{"formula": "Sr3AsP", "sg": "P3m1", "xc": "PBEsol+D3", "remark": "doubtful: it includes the strain energy of another functional's geometry", "ΔE_mix vs. P-3m1 Sr3P2 and P-3m1 Sr3As2 [meV per atom]": 3.234}